DFT results

At the r²SCAN with HSE06 band edges level, an O interstitial (O(i)) in zinc rhodium oxide (ZnRh2O4) in Fd-3m (remark: further charges may be stable) shows an emission linewidth at 300 K for hole capture by the -2 charge state of 0.30 eV.
At the r²SCAN+rVV10 with HSE06 band edges level, a Te interstitial (Te(i)) in potassium lanthanum telluride (KLaTe2) in R-3m (remark: further charges may be stable) shows an emission linewidth at 300 K for hole capture by the -2 charge state of 0.43 eV.
According to r²SCAN+rVV10 with HSE06 band edges, a Ba-on-Tb antisite (BaTb) in barium terbium sulfide (BaTb2S4) in Pnma (Wyck. 4c, x/a = 0.07, y/b = 0.25, z/c = 0.39) (remark: further charges may be stable) has a luminescence band width at 300 K for capture of an electron by the defect with charge 0 of 0.45 eV.
At the r²SCAN with HSE06 band edges level, a substitutional Si impurity at the Ga site (SiGa) in Ga3Al2P3S3 in Pmm2 (site 1a: 0 0 0) (remark: further charges may be stable) shows an emission linewidth at 300 K for hole capture by the -1 charge state of 0.60 eV.
According to r²SCAN with HSE06 band edges, a Zn vacancy (VZn) in ordered Cd0.25Zn0.75Se in P-43m has a luminescence band width at 300 K for capture of an electron by the defect with charge -1 of 0.36 eV.
According to DD-RSH-CAM, a Li interstitial (Li(i)) in lithium niobium oxide (Li3NbO4) in I-43m (remark: further charges may be stable) has an emission linewidth at 300 K for hole capture by the 0 charge state of 0.78 eV.
According to r²SCAN with HSE06 band edges, a Mg-on-In antisite (MgIn) in Mg2InPN4 in Pmn21 (remark: further charges may be stable) has a luminescence band width at 300 K for capture of an electron by the defect with charge 0 of 0.51 eV.
At the r²SCAN with HSE06 band edges level, interstitial H in columbite-type MgV2O6 in Pbcn shows an emission linewidth at 300 K for hole capture by the 0 charge state of 0.66 eV.
According to r²SCAN with HSE06 band edges, a substitutional Fe impurity at the Cd site (FeCd) in cadmium beryllium selenide (CdBe2Se3) in Fdd2 has an emission linewidth at 300 K for hole capture by the -1 charge state of 0.27 eV.
At the DD-RSH-CAM level, Ti on Al's site in wurtzite AlN in P63mc shows an emission linewidth at 300 K for hole capture by the 0 charge state of 0.70 eV.
According to r²SCAN with HSE06 band edges, an O vacancy (VO) in Sc2O2S in P63/mmc (remark: further charges may be stable) has a luminescence band width at 300 K for capture of an electron by the defect with charge +2 of 0.45 eV.
According to r²SCAN with HSE06 band edges, Ge vacancy in SrCa3Ge2 in Pmc21 (site 2a at 0 0.36 0.76) (remark: further charges may be stable) has an emission linewidth at 300 K for hole capture by the +1 charge state of 0.22 eV.
At the r²SCAN with HSE06 band edges level, a substitutional Ni impurity at the Mg site (NiMg) in MgAl2SiN4 in I-42m shows a luminescence band width at 300 K for capture of an electron by the defect with charge +1 of 0.55 eV.
According to r²SCAN with HSE06 band edges, a N vacancy (VN) in MgCN2 in P63/mmc has an emission linewidth at 300 K for hole capture by the 0 charge state of 0.91 eV.
According to r²SCAN with HSE06 band edges, Be on B's site in BiBO3 in P21/c (remark: further charges may be stable) has a luminescence band width at 300 K for capture of an electron by the defect with charge 0 of 0.72 eV.
At the r²SCAN with HSE06 band edges level, an O-on-F antisite (OF) in Ba2Y(CO3)2F3 in Pbcn (Wyckoff 8d, x = 0.09, y = 0.15, z = 0.58) (remark: further charges may be stable) shows a luminescence band width at 300 K for capture of an electron by the defect with charge 0 of 0.72 eV.